Task: estimate the PBE0-D3(BJ)/SMD//B3LYP-D4 result for Si-Si bond hydrolysis (Si cluster model: SiH<sub>2</sub>(SiH<sub>3</sub>)-SiH<sub>3</sub>, assisting base: ethylenediamine, solvent: water) (plus 3 explicit H2O, etchant conc. 1 M, proceeding associatively) (remark: this method missed its lab check).
Answer: activation free energy at 25 °C (largest rise from the reactants or any earlier minimum) 72.7 kJ/mol and log10 k (Eyring, per bond, k in s⁻¹, 25 °C, 1 M etchant) 0.1

Q: What does optB88-vdW//rev-vdW-DF2 give for breakdown of CH<sub>2</sub>OH already adsorbed on Al/Ni-terminated NiAl(110) into CH<sub>2</sub>* and OH* (remark: the same calculation in rev-vdW-DF2 missed its lab check)?
A: The barrier height from the adsorbed reactant to the transition state is 0.48 eV.

Q: What does rev-vdW-DF2 give for CpH adsorbed on Ru(0001), with a quarter layer of O in hcp hollows (2×2) (molecular adsorption, coverage 0.99 nm⁻²) (remark: a bond of the surface opens)?
A: The shortest C(adsorbate)-Ru(surface) bond length is 2.18 Å.

Task: estimate the DFT (PBEsol) result for t-phase ZrO<sub>2</sub> (space group P42/nmc) with 6.25 cation% Ti (-3% biaxial strain relative to the polar phase's (111) plane, lowest-energy orientation for this phase, one Zr<sub>30</sub>Ti<sub>2</sub>O<sub>64</sub> SQS cell) (remark: not checked against measurements; the tetragonal cell is distorted, and is tetragonal only on average).
Answer: one third of the trace of the optical dielectric tensor 5.46

Task: estimate the scalar-relativistic ωB97M-V result for a neutral I atom interacting with a neutral Re atom in vacuum (for the lowest-energy unrestricted determinant found) (remark: unlike r2SCAN's).
Answer: number of unpaired electrons (n<sub>α</sub> − n<sub>β</sub>) at r = 0.6 Å 2, number of unpaired electrons (n<sub>α</sub> − n<sub>β</sub>) at r = 1.6 Å 4 and number of unpaired electrons (n<sub>α</sub> − n<sub>β</sub>) at r = 2.4 Å 4

Task: estimate the TASK on r²SCAN geometries result for GaAs (F-43m) with C on 1.56% of the Ga sites (3.4×10²⁰ cm⁻³) (periodic array of neutral dopants, at the undoped r2SCAN lattice, no spin-orbit coupling) (remark: not checked against measurements).
Answer: computed in-gap impurity band centroid above the valence band edge 1.21 eV, computed energy of the in-gap impurity band bottom with respect to the valence band edge 0.71 eV, computed upper edge of the dopant-induced band in the gap with respect to the valence-band maximum 1.34 eV, degree of filling of the impurity band in the forbidden gap 51 %, C-projected weight of the in-gap impurity band 19 % and in-gap IB weight on the NN atoms of C 32 %

Task: estimate the DFT (r2SCAN) result for Y-doped monoclinic Hf<sub>0.5</sub>Zr<sub>0.5</sub>O<sub>2</sub> (P21/c) with Y on 12.5% of cation sites and charge-compensating vacancies on 3.12% of O sites (-2% biaxial strain relative to the polar phase's (001) plane, lowest-energy orientation for this phase, one Hf<sub>14</sub>Zr<sub>14</sub>Y<sub>4</sub>O<sub>62</sub> SQS cell) (remark: not checked against measurements).
Answer: shortest lattice parameter of the pseudocubic cell 4.988 Å, intermediate axis length of the pseudocubic unit cell 5.167 Å and largest of the three pseudocubic cell lengths 5.417 Å

Q: What does LAK on r²SCAN geometries give for a Ga atom (neighbours O at 1.89, 1.90 and 1.91 Å; nearest metal Zn at 2.99 Å; 1.64 Å from the defect) with the most spin in its sphere at an O vacancy (charge +1; the missing O was bonded to 1 In, 1 Ga and 2 Zn; nearest metals Ga at 1.6 Å, Zn at 1.9 Å, Zn at 2.3 Å, In at 2.7 Å and Ga at 3.5 Å) in amorphous phase of In-Ga-Zn-O with 1:3:2 cation stoichiometry (remark: not checked against measurements; a learned potential made the glass; the isotropic part lacks core polarization; this form is never the stable one in HSE06)?
A: The ⁶⁹Ga isotropic hyperfine coupling constant is 2860 MHz, the ⁶⁹Ga hyperfine tensor eigenvalue closest to zero is 2779 MHz, the ⁶⁹Ga HFC tensor principal value of intermediate magnitude is 2782 MHz and the largest-magnitude principal component of the gallium-69 hyperfine interaction is 3018 MHz.

Q: What does r²SCAN-D4//ωB97X-D3(BJ) give for the gas-phase ion-pair formation e⁻ + TMDSO → (CH3)2SiHOSiH(CH2)CH3⁺ (rearranged) + H⁻ + e⁻ (parent molecule: 1,1,3,3-tetramethyldisiloxane) (remark: not checked against measurements)?
A: The E<sub>th</sub> (thermochemical, 0 K) is 9.07 eV.

Task: estimate the DFT (r2SCAN) result for W (space group Im-3m, #229) (fully relaxed (112)[11-1] shear deformation).
Answer: bond length d of the most stretched W–W pair at a shear strain of 17.5% 2.991 Å, bond length d of the most stretched W–W pair at a shear strain of 21% 3.046 Å, bond length d of the most stretched W–W pair at a shear strain of 24.5% 3.100 Å and bond length d of the most stretched W–W pair at a shear strain of 28% 3.156 Å

Task: estimate the transition-state theory on rev-vdW-DF2//r²SCAN+rVV10 result for (cyclopentadienyl)trimethoxohafnium adsorbed on a full inhibitor layer of acetylacetone (enol) (bound by Hacac + NH2* → C5H7O2* + NH3; 3.4 per nm²) on NH<sub>2</sub>/NH-terminated amorphous Si<sub>3</sub>N<sub>4</sub> (4.3 NH<sub>2</sub>/nm², 4.3 NH/nm²) (supercell area 1.16 nm², p<sub>gas</sub> = 10 Pa) (remark: not checked against measurements; one patch of a glass that a learned potential made; the slab has a lower form; with estimated vibrations).
Answer: log10 of the equilibrium fractional coverage by the intact molecule at 250 °C, ignoring reactions -7.8

Q: What does r²SCAN+rVV10 give for the reaction MoOCl4 → MoOCl4* (with its Mo=O added across a bond of the surface's Si, which opens) on dried a-SiO<sub>2</sub> with strained, exposed Si sites and 1.4 free OH/nm² (lateral cell area: 1.45 nm²) (remark: this method missed its lab check on barriers; one patch of a glass that a learned potential made; the slab has a lower form)?
A: The activation barrier relative to the adsorbed state is 0.49 eV and the energy of the transition state with respect to the separated reactants is -0.39 eV.

Task: estimate the rev-vdW-DF2 result for atomic Si adsorbed on Si-terminated TiSi(210) (axes b < c < a).
Answer: nearest-neighbour distance from adsorbate Si to surface Si 2.29 Å and shortest adsorbate-to-substrate Si–Ti bond distance 2.81 Å

Task: estimate the r²SCAN+rVV10 result for ZrO<sub>2</sub> (polar orthorhombic Pca2₁) doped with B on 12.5% of the cation sublattice and charge-balanced by vacancies on 3.12% of O sites (no applied stress, one quasirandom Zr<sub>28</sub>B<sub>4</sub>O<sub>62</sub> supercell, lowest-energy route found for polarity inversion of 32 f.u., path unconstrained) (remark: the polar phase is strongly distorted; the saddle is unconfirmed).
Answer: volume per cation at the transition state 33.46 Å³ and computed VBM–CBM gap (at the transition state) 4.2 eV

Task: estimate the r²SCAN on r²SCAN+rVV10 geometries result for an O atom (bonded to C, and to Ta of the surface; O-C 1.28 Å, O-surface Ta 2.10 Å; one of 2 alike) of intact adsorbed Mo(CO)6 on bare cubic TaN(100), distorted (coverage 0.65 per nm²) (remark: the thin slab distorts; the surface is metastable, as it has a lower form).
Answer: Bader charge on O in the ground state -1.19 e, Bader charge on O in the core-hole state, including the charge of the hole -0.76 e and change in adsorbate Bader electron population from the ground state to the core-hole state (overestimates electron transfer) 0.86

Q: What does rev-vdW-DF2 give for the reaction MoCl<sub>5</sub>(g) + 5/2 CH<sub>3</sub>OH(g) → Mo(s) + 5/2 HCHO(g) + 5 HCl(g) (remark: this method missed its lab check, putting depositions too far uphill)?
A: The ΔE<sub>el</sub> for the reaction is 3.58 eV, the Gibbs free energy of reaction at 200 °C and 1 bar partial pressure of each gas is 0.43 eV, the Gibbs free energy of reaction at 300 °C and 1 bar partial pressure of each gas is -0.09 eV and the Gibbs free energy of reaction at 400 °C and 1 bar partial pressure of each gas is -0.61 eV.

Q: What does PBEsol + defect scattering theory give for interstitial aluminum (Al<sub>i</sub>) in Al<sub>2</sub>La (space group Fd-3m, #227) (remark: not checked against measurements; less reliable, as a host atom has left its site; another form may be the real one; may not be converged with the cell's size)?
A: The dilute-limit defect resistivity per at.% is 16.3 μΩ cm per at.%.

Q: What does RPBE give for iron on a lattice site (FeCu) in fcc Cu (remark: the same calculation in PBEsol missed its lab check)?
A: The isotropic elastic dipole (positive for lattice expansion) is 0.5 eV.

Q: What does DFT (r2SCAN) give for Si at the coincidence interface of Cu(111) with Si-terminated 3C-SiC(111) (one solute atom per 0.72 nm², matched at 13:9 surface cells, rotated by 13.9°, SiC strained by -1.4% and -1.4%) (remark: this method missed its lab check; an idealized interface, with no sites tried inside the SiC; the conductor would break within itself first)?
A: The Rice-Wang change in cleavage work per impurity atom (negative when embrittling), impurity left on the Cu side of the cleaved interface is -0.10 eV and the work of separation with solute minus that without, per area (solute on the Cu side of the fracture) is -0.02 J/m2.

Task: estimate the ωB97M-V//ωB97X-D3(BJ) result for the gas-phase dissociation PGMEA⁻ (in loosely held pieces) → CH3OCH2C(CH3)OC(O)CH3⁻ (as loosely held pieces) + H (parent molecule: 1-methoxy-2-propyl acetate) (remark: not checked against measurements; the ion is at best metastable).
Answer: dissociation energy at 0 K 2.67 eV

Q: What does r²SCAN-D4//ωB97X-D3(BJ) give for the gas-phase dissociative electron attachment e⁻ + AlMe(iPr) → Al(iPr) + CH3⁻ (remark: not checked against measurements)?
A: The E<sub>th</sub> (thermochemical, 0 K) is 2.16 eV.

Task: estimate the DFT (PBEsol) result for ZrO<sub>2</sub>:(Al,F) in the polar Pca2₁ phase, 6.25% cation-site Al and 3.12% anion-site F (zero stress, single Zr<sub>30</sub>Al<sub>2</sub>O<sub>62</sub>F<sub>2</sub> SQS, single domain, axis 1 ∥ long axis, axis 3 ∥ P (fluorite reference)) (remark: not checked against measurements).
Answer: C11 317 GPa, C22 361 GPa, C33 363 GPa, C23 126 GPa, C13 96 GPa and C12 125 GPa

Q: What does binary-encounter-Bethe (BEB) theory on Hartree-Fock orbitals with an ωB97M-V threshold give for gaseous InMe(NH2) (name: amido(methyl)indium) (remark: not checked against measurements)?
A: The total electron ionization cross section at 50 eV is 9.48 Å², the total electron ionization cross section at 70 eV is 9.99 Å², the total electron ionization cross section at 100 eV is 9.74 Å², the total electron ionization cross section at 200 eV is 7.87 Å², the total electron ionization cross section at 500 eV is 4.77 Å² and the total electron ionization cross section at 1000 eV is 2.94 Å².

Q: What does r²SCAN molecular dynamics give for one impact of a neutral 25 eV Ar atom on monoclinic-phase HfO<sub>2</sub>(-111) without adsorbates (incident along the normal, aimed at a point 0.1 Å from the highest Hf atom, on a line that passes 1.69 Å from O at the top and 0.10 Å from Hf 0.9 Å below the top, slab at 0 K, depths below the host's highest atom, negative above it) (remark: one trajectory, not a mean)?
A: The projectile depth d(t = 39.4 fs) is -0.95 Å, the projectile depth d(t = 48.5 fs) is -1.59 Å, the projectile depth d(t = 57.3 fs) is -2.22 Å and the projectile depth d(t = 66.1 fs) is -2.86 Å.

Q: What does B2GP-PLYP-D3(BJ)//ωB97X-D3(BJ) give for gaseous Sn(SiMe3)Cl3 (name: trichloro(trimethylsilyl)tin) (remark: not checked against measurements)?
A: The vertical IE is 9.77 eV, the adiabatic ionization energy is 9.06 eV, the adiabatic electron affinity (EA_a) is 1.56 eV and the anion vertical detachment energy is 3.13 eV.

Task: estimate the scalar-relativistic r²SCAN result for a neutral V atom interacting with a neutral Fe atom in vacuum (putative electronic ground state).
Answer: energy of the next electron configuration found above the lowest at 1.4 Å separation 0.73 eV and energy of the next electron configuration found above the lowest at 1.6 Å separation 0.67 eV

Task: estimate the DFT (PBEsol) result for HfO<sub>2</sub> (polar orthorhombic Pca2₁) doped with Sc on 6.25% of the cation sublattice and charge-balanced by vacancies on 1.56% of O sites ((111) film, 0% epitaxial strain, one Hf<sub>30</sub>Sc<sub>2</sub>O<sub>63</sub> SQS supercell) (remark: not checked against measurements).
Answer: a-axis lattice parameter 5.218 Å, b 5.014 Å and c-axis lattice constant 5.061 Å

Q: What does ωB97M-V//ωB97X-D3(BJ) give for the pre-reactive complex for the silylation reaction TaF<sub>5</sub> + SiH<sub>2</sub>Cl<sub>2</sub> → Ta(SiHCl<sub>2</sub>)F<sub>4</sub> + HF in the gas phase (2S+1 = 1) (remark: not checked against measurements)?
A: The enthalpy relative to the separated reactants at 298 K is -32.2 kJ/mol.

Q: What does r²SCAN+rVV10 give for a vacuum-separated Hf<sub>0.5</sub>Zr<sub>0.5</sub>O<sub>2</sub> (111) slab containing 5 cation planes and constructed from the non-centrosymmetric orthorhombic structure (space group Pca2_1) (polarization along the c axis, alternating Hf/Zr layers, per 45 Å² surface cell: 3 adsorbed H<sub>2</sub>O per side, 1 H⁺ moved from the positive to the negative side) (remark: not checked against measurements; rough)?
A: The triplet energy relative to the singlet is 4.8 eV.

Task: estimate the DFT (r2SCAN) result for a freestanding 1.75 nm thick membrane with (0001) surface orientation, made of MoP (space group P-6m2, #187) (conduction along [11-20] at 300 K, decomposed by atomic-sphere projection, ordered array of 5.5 fluorine adatoms per nm² on the upper face of 11 atomic layers ending in molybdenum on both sides).
Answer: G<sub>layer</sub>/G<sub>total</sub> (ballistic, layer 6 from the top, P) 0.8 %, G<sub>layer</sub>/G<sub>total</sub> (ballistic, layer 7 from the top, Mo) 11.3 %, G<sub>layer</sub>/G<sub>total</sub> (ballistic, layer 8 from the top, P) 0.8 %, G<sub>layer</sub>/G<sub>total</sub> (ballistic, layer 9 from the top, Mo) 15.7 %, G<sub>layer</sub>/G<sub>total</sub> (ballistic, layer 10 from the top, P) 0.6 % and G<sub>layer</sub>/G<sub>total</sub> (ballistic, layer 11 from the top, Mo) 16.0 %

Task: estimate the DFT (r2SCAN) result for an O vacancy occupied by two H in amorphous In-Ga-Zn oxide with In:Ga:Zn = 1:1:2 (remark: a learned potential made the glass; not checked against measurements; in r2SCAN it would probably ionise first at some sites).
Answer: σ of the lowest single-hop E<sub>m</sub> over sites (H transfer from metal to metal, charge 0) 0.41 eV, σ over sites of the lowest single-step E<sub>a</sub> (2 M–H → H<sub>2</sub>, q = 0) 0.32 eV and between-site standard deviation of the minimum single-jump migration energy E<sub>m</sub> for going from two H on metal atoms to one on metal and one in an OH group at charge 0 0.42 eV

Q: What does HSE06+rVV10 on r²SCAN+rVV10 geometries give for one indium atom on free-standing monolayer 1H-MoTe<sub>2</sub> with one molybdenum vacancy (remark: not checked against measurements; assumes that the spin changes freely; leaving the opening costs more)?
A: The penetration barrier through the sheet from the most stable site is 2.30 eV.